First-principles data

With transition-state theory on rev-vdW-DF2//r2SCAN+rVV10, we obtain for the reaction Hf(NMe2)4 → Hf(NMe2)3* + NMe2* (Hf(NMe2)4 = tetrakis(dimethylamido)hafnium) at a full inhibitor layer of pentanenitrile (bound by BuCN → C5H8N* + ½ H2; 2.7 per nm²) on clean W(110) (1.48 nm² supercell, gas pressure 10 Pa) (remark: not checked against measurements; with estimated vibrations) a log10 of the first-order rate constant for reaction of the adsorbed species, in s⁻¹, at 250 °C of -10.2.
With transition-state theory on HSE06-D3(BJ)//r2SCAN+rVV10, we obtain for the reaction O-H* + Hf(OtBu)4 → O-Hf(OtBu)3* + tBuOH (Hf(OtBu)4 = tetrakis(tert-butoxo)hafnium) at a full inhibitor layer of (dimethylamino)trimethylsilane (bound by SiMe3(NMe2) + H* → SiC3H9* + C2H7N; 2.5 per nm²) on amorphous HfO2 with 6.7 OH/nm² (1.19 nm² supercell, gas pressure 10 Pa) (remark: not checked against measurements; a surface atom is drawn up, over an unknown barrier; an unconfirmed saddle; crowded by its periodic images; one patch of a glass that a learned potential made; the top may be a constrained point on the way into the layer; with estimated vibrations) a log10 of the first-order rate constant for reaction of the adsorbed species, in s⁻¹, at 250 °C of -4.3.